Calculated properties

Q: What does PET-OMat-S (machine-learned potential) give for Mn3Fe4Co2Ni [Pmmm]?
A: The modulus of rigidity (Hill average) is 64.70 GPa, the VRH Young's modulus is 149.3 GPa, the νH is 0.154, the longitudinal wave speed cL in a polycrystal is 4.370 km s⁻¹, the aggregate shear-wave velocity VS is 2.795 km s⁻¹ and the ΘD (elastic) is 407.2 K.

Task: estimate the MACE-MPA-0 (machine-learned potential) result for a neutral vacant O site in SnTaK2O6 [Fm-3m, No. 225] (vs. pure elements, 30 atoms/cell).
Answer: defect formation enthalpy ΔHf -0.10 eV